Computed values

- amorphous InGaZnO4 of low density (5.24 g/cm³), Ga atom (with a share of the trapped electrons; neighbours O at 1.90, 1.92 and 1.96 Å; nearest metal In at 2.70 Å; 2.69 Å from the defect) at interstitial H (charge -1; as a hydroxyl; nearest metals Zn at 2.4 Å, Zn at 2.4 Å, Ga at 2.7 Å, In at 3.0 Å and Zn at 3.4 Å): LAK on r2SCAN geometries (remark: such values missed their lab check; a learned potential made the glass; metals trap two of the electrons, and in HSE06 such forms are almost never as stable as charge +1; includes a lasting rearrangement of the glass) quadrupole coupling C_Q of ⁷¹Ga 18.3 MHz, field-gradient asymmetry η 0.82